PBEsol gives the clinopyroxene NaFeGe2O6(001) surface (d_slab = 5.3 Å) (remark: not the ground state) a valence band maximum below the vacuum level of 6.34 eV. LDA gives a freestanding sheet of titanium dichloride (TiCl2) (R3m) (2-layer) a valence band maximum below the vacuum level of 4.46 eV. r2SCAN gives the Ge2Si5(001) surface (C2/m) (H-passivated thin film, t = 17.6 Å) a valence band maximum below the vacuum level of 4.58 eV. PBEsol gives the Pb2CdSTe2(11-20) surface (P-3m1) (d_slab = 13.0 Å) (remark: doubtful: the cells may differ in a second way, such as a distortion that only some of them made, so their differences needn't come from the stated change) a valence band maximum below the vacuum level of 4.87 eV. r2SCAN predicts that the CsRb4Br5(110) surface (I4/mmm) (d_slab = 13.9 Å) has a valence band maximum below the vacuum level of 5.97 eV. HSE12 predicts that the CuIn2AsS2(100) surface (I-4m2) (d_slab = 4.1 Å) has a valence band maximum below the vacuum level of 5.89 eV. LDA gives the (110) surface of Ta2SnO6 (C2/m) (14.1 Å film) a valence band maximum below the vacuum level of 5.84 eV. sX-LDA gives the (001) surface of KICl2 (C2/c) (4.3 Å film) a valence band maximum below the vacuum level of 6.97 eV. r2SCAN predicts that the (001) surface of ZnSb2 (P21/c) (8.6 Å film) has a valence band maximum below the vacuum level of 4.69 eV. LDA predicts that a (001) surface slab of yttria (Y2O3) (thickness ≈ 13 Å) has a valence band maximum below the vacuum level of 4.37 eV. LDA predicts that the RbMo3Se3(0001) surface (P63/m) (d_slab = 8.9 Å) has a valence band maximum below the vacuum level of 4.75 eV. r2SCAN gives a freestanding sheet of vanadium(V) oxyfluoride (VOF3) (P21/c) (1 monolayer) a valence band maximum below the vacuum level of 10.25 eV. PBEsol gives the 4H-germanium(10-11) surface (H-passivated thin film, t = 7.6 Å) a valence band maximum below the vacuum level of 4.56 eV. r2SCAN predicts that the (010) surface of Bi4S5Se (C2/m) (6.1 Å film) has a valence band maximum below the vacuum level of 5.46 eV. r2SCAN gives the Ga3Al2P3Sb2(100) surface (Imm2) (d_slab = 4.0 Å) a valence band maximum below the vacuum level of 5.66 eV. r²SCAN+D3(BJ)-ATM gives the In5P4Sb(010) surface (Cm) (d_slab = 6.4 Å) a valence band maximum below the vacuum level of 5.24 eV.